First-principles data

| crystal | case | functional | mode kinetic energy fraction on the defect H | mode kinetic energy fraction on the defect N | displacement angle θ relative to ⟨111⟩ (defect H) [deg] |
|---|---|---|---|---|---|
| cubic yttrium oxide | complex formed by a hydrogen interstitial and nitrogen at the oxygen position, charge 0, C1 symmetry, local vibrational mode: the highest of 3, mainly a stretch of N-H | DFT (r2SCAN) | 0.94 | 0.07 | 6 |